Within PBE0-D3(BJ)/SMD//B3LYP-D4, Si–Si bond scission in Si(SiH3)2(OH)-SiH3 (Si cluster model) by aqueous F⁻ in the presence of NH4⁺ (3 additional explicit water molecules, 1 M preassociated etchant, associative pathway) (remark: this method missed its lab check) is found to have a ΔG_RC relative to isolated reactants (T = 25 °C) of 13.5 kJ mol⁻¹, an activation free energy from the separated reactants to the first transition state (Si–F bond formation) at 25 °C of 54.9 kJ mol⁻¹, a G_rel of the 1st intermediate (adduct, T = 25 °C, referenced to separated reactants) of 44.9 kJ mol⁻¹, a Gibbs free energy change at 25 °C from the separated reactants to the second intermediate, with the bond broken and a new group bonded to the central atom of 69.9 kJ mol⁻¹ and a relative Gibbs energy of the post-reaction complex (25 °C, separated reactants as zero) of -46.0 kJ mol⁻¹.
fully dehydroxylated, siloxane-bridged α-quartz SiO2(0001) following uptake of 3.5 HF/nm² on the clean surface (A = 1.44 nm² per surface cell) was studied in r²SCAN+rVV10 (remark: a rebuilt layer, which a real surface needn't reach; from a provisional projection), where its mean H-O ICOHP for added H bonded to 1 O equals -9.27 eV and its mean H-O bond order (ICOBI) for added H bonded to 1 O equals 0.78.
Within HISS, an interstitial C atom (C_i) in monoclinic HfO2 in P21/c (total magnetic moment 1 μB for q = +1 and 0 μB for q = 0) (remark: this method missed its lab check) is found to have a charge-state transition level (+/0) referenced to the VBM of 4.35 eV and a charge-state transition level (+/0) under the CBM of 2.22 eV.
Within DFT (LDA), Pca2₁ Hf0.5Zr0.5O2 with 12.5% La on cation sites and 6.25% F on anion sites (stress-free, single Hf14Zr14La4O60F4 special quasirandom structure, collective polarization reversal through the nonpolar tetragonal intermediate) (remark: not checked against measurements; the tetragonal structure is distorted) is found to have an activation barrier for ferroelectric switching of 43.3 meV per formula unit, a ΔE(reversed − initial), same dopant site occupancy of 31.0 meV per formula unit and a P_sp (half the switching charge along c) of 42.6 μC/cm2.
Within r²SCAN ΔSCF on r²SCAN+rVV10 geometries, a Cl atom (bonded to Al of the surface; Cl-surface Al 2.13 Å) of reacted SiH2Cl2 (split into SiH2 (on O) and 2 × Cl (on Al)) on bare alpha-Al2O3 (0001) (surface coverage 0.73 nm⁻²) (remark: not checked against measurements; other products may be lower) is found to have a Cl 2p3/2 binding energy shift relative to Cl bonded to Si in gas-phase SiH2Cl2 of -3.63 eV, an initial-state term of ΔE_B(Cl 2p3/2) relative to Cl attached to Si in SiH2Cl2 gas of -2.67 eV and a Cl 2p3/2 BE shift due to final-state effects, referenced to Cl bound to Si in SiH2Cl2 vapor of -0.96 eV.
An Al-vacancy complex (Al_Si–V_Si) in diamond cubic Si in Fd-3m (charge 0, spin 1/2, about C2h symmetry, nucleus: Si with 3 Si at 2.35 to 2.40 Å and 1 Al at 2.78 Å, 3.69 Å from the atom with the most spin, mean of 4 alike) was studied in PBEsol on HSE06 geometries (remark: sensitive to the k-mesh; rough, as it's sensitive to the k-mesh; the isotropic part lacks core polarization), where its isotropic part of the ²⁹Si hyperfine tensor equals -34.7 MHz and its b(²⁹Si) (A∥ = a + 2b) equals -4.73 MHz.
Within LAK on r²SCAN geometries, an O atom (bonded to 2 In and 2 Zn at 2.03 to 2.21 Å) in amorphous InGaZnO4 quenched at 3 K/ps (melt-quench model no. 5, without defects) (remark: such values missed their lab check; a learned potential made the glass) is found to have a C_Q(¹⁷O) of 2.98 MHz.
Within optB88-vdW//rev-vdW-DF2, the Langmuir–Hinshelwood step MoCl4* + B* → MoCl3* + BCl* on the (110) surface of Mo precovered with 23.2 B per nm² (lateral cell area: 1.12 nm²) (remark: the same calculation in rev-vdW-DF2 missed its lab check on clean surfaces' barriers; the barrier may be too high, as the path starts above the reactants' lowest state) is found to have a TS energy shift, covered minus clean surface, gas-referenced of 1.16 eV.
Within ωB97M-V without VV10//ωB97X-D3(BJ), gaseous PdOF (name: fluorooxopalladium) is found to have a μ of 1.85 D.
Within r²SCAN + Boltzmann transport with a constant relaxation time, Au1 Li2 Sn2 in I41/amd (r2SCAN lattice parameters and atomic positions) (remark: this method missed its lab check on Hall coefficients for a constant mean free path) is found to have an initial slope dρ_H/dB of the ordinary Hall resistivity for B ∥ a at 295 K (negative if electron-like) of 3.31 ×10⁻¹⁰ m³/C, a low-field ordinary Hall coeff. (295 K, B ∥ c, n-type negative) of 2.01 ×10⁻¹⁰ m³/C and an orientationally averaged weak-field ordinary Hall coefficient at 295 K of 2.87 ×10⁻¹⁰ m³/C.
Within hybrid DFT (HSE06), interstitial F in amorphous In-Ga oxide (In:Ga = 1:1) (mean over 3 sites with 1 In + 1 Ga around the defect's anion, Fermi level at the conduction band minimum, against ½F2) (remark: a learned potential made the glass; not checked against measurements) is found to have a formation energy of the defect in the -1 charge state of -3.05 eV.
chlorine substituting for oxygen in amorphous indium gallium zinc oxide (In:Ga:Zn = 2:2:1) (charge -1, as a chloride ion, with two electrons trapped near it, with Cl bonded to In at 2.48 Å, In at 2.49 Å, In at 2.70 Å) was studied in DFT (r2SCAN) (remark: a learned potential made the glass), where its highest harmonic wavenumber of the defect with the host atoms frozen equals 296 1/cm and its net Bader charge of that chlorine atom equals -0.65 e.
the 8-formula-unit SrHfO3 perovskite supercell with 4 Ba substituted for Sr (Pmm2 (No. 25), one unstressed SQS cell, pseudocubic setting with a ≤ b ≤ c) was studied in DFT (LDA) (remark: not checked against measurements; includes local shifts around the defects), where its average Hf polar off-centering along a equals 0.000 Å, its polar displacement parallel to b averaged over hafnium sites equals 0.000 Å, its mean polar off-centring of hafnium along the c axis equals 0.001 Å and its ionic dipole moment per unit volume from formal charges equals 0.3 μC/cm2.
one W atom on free-standing graphene with a single C vacancy, at 6% biaxial tension was studied in r²SCAN+rVV10 (remark: this method missed its lab check), where its −ΔE_ads at the most stable site, relative to the free atom equals 9.66 eV, its energy at the top of the pass-through barrier, relative to the atom far from the sheet equals -8.17 eV, its ΔE at the most stable site vs. bulk W equals -1.30 eV, its energy at the through-sheet saddle point with respect to bulk tungsten equals 0.19 eV, its ΔE_min (ref. adatom on pristine sheet) equals -8.44 eV and its ΔE_TS for passing through the sheet (ref. adatom on pristine sheet) equals -6.96 eV.
Within hybrid DFT (HSE06), the C-H pair (C_O–H_i) in beta-Ga2O3 (energetically preferred configuration in each charge state) (remark: not checked against measurements) is found to have a relaxation volume at charge +3, Fermi level at the top of the valence band of 8.6 Å^3, a relaxation volume in charge state +3 with the Fermi level at the conduction band minimum of 30.9 Å^3, a strain derivative of the defect formation energy, dE_f/dε, for biaxial tension in the (001) plane, q = +3, E_F at the VBM of -8 meV/% and a dE^f/dε under [100] uniaxial tension, charge state +3, E_F = E_V of 107 meV/%.
Within rev-vdW-DF2, the reaction CHCHCHC* → CCHCHC* + H* on Ru(0001) (remark: this method missed its lab check) is found to have a reaction barrier measured from the adsorbed reactant of 0.32 eV.